DFT results

| Compound | System | Method | Result |
|---|---|---|---|
| gaseous TiCl2Br2 | name: dibromodichlorotitanium | ωB97M-V without VV10//ωB97X-D3(BJ) | magnitude of the dipole moment 0.16 D |
| gaseous Ti(CH3)Cl2 | - | ωB97X-D3(BJ) | permanent electric dipole moment (μ) 1.80 D |
| gaseous InH(OH)2 | name: hydridodihydroxoindium | ωB97M-V without VV10//ωB97X-D3(BJ) | magnitude of the dipole moment 2.38 D |
| gaseous SbH2(nPr) | - | PBE0-D3(BJ) | magnitude of the dipole moment 0.92 D; HOMO level -6.88 eV; calculated ΔE_HOMO-LUMO 6.39 eV; zero-point correction 281.2 kJ mol⁻¹; S⦵(298 K) 345 J/(mol K); harmonic ν̃ of the most intense IR band 1943 cm-1 |
| neutral B atom interacting with a neutral Ge atom in vacuum | lowest electronic state found, positive when Ge carries the partial positive charge | scalar-relativistic r²SCAN | μ(R = 1.4 Å) 0.30 D; μ(R = 1.5 Å) 0.31 D; μ(R = 1.6 Å) 0.22 D |
| neutral F atom interacting with a neutral W atom in vacuum | lowest electronic state found, positive when W carries the partial positive charge | scalar-relativistic r²SCAN | μ(R = 1.1 Å) -2.66 D; μ(R = 1.2 Å) -1.89 D; μ(R = 1.3 Å) -1.25 D; μ(R = 1.4 Å) -0.69 D; μ(R = 1.5 Å) -0.48 D; μ(R = 1.6 Å) -0.04 D |
| gaseous GeCl3(OPh) | name: trichloro(phenoxy)germane | ωB97M-V without VV10//ωB97X-D3(BJ) | magnitude of the dipole moment 1.43 D |
| gaseous Ti(nBu)(NMe2)3 | - | PBE0-D3(BJ) | magnitude of the dipole moment 1.32 D; HOMO level -6.07 eV; calculated ΔE_HOMO-LUMO 5.65 eV; zero-point correction 960.7 kJ mol⁻¹; S⦵(298 K) 632 J/(mol K); harmonic ν̃ of the most intense IR band 2972 cm-1 |